Formula & Space group & Case & Theory & Remark & Result \\
\hline
B2 RuGa & Pm-3m & (001) top surface, current along [100], single crystal with fully diffuse surfaces & r2SCAN + a Boltzmann size-effect model & not checked against measurements; its bulk resistivity comes from a calculation that missed its lab check & thin-film resistivity at 295 K (5 nm thick) 14.9 μΩ cm; thin-film resistivity at 295 K (10 nm thick) 12.5 μΩ cm; thin-film resistivity at 295 K (20 nm thick) 11.4 μΩ cm \\
hafnium zirconium oxide HfZrO$_{4}$ & No. 7 & complex of O-site C and O-site F, polar orthorhombic phase, Hf and Zr in alternate (001) planes, charge +1, on the O site with 2 Zr at 2.04 to 2.16 Å and 1 Hf at 2.13 Å and the O site with 2 Hf at 2.04 to 2.13 Å and 1 Zr at 2.17 Å, atom: F with 2 Hf at 2.14 to 2.21 Å, 1 Zr at 2.46 Å and 4 O at 2.53 to 2.75 Å, part of the defect & DFT (r2SCAN) & - & Bader charge of F (ground state) -0.81 e \\